## trigonal MgPb2SSe2 in No. 164
DFT-PBEsol results
compression modulus: 59 GPa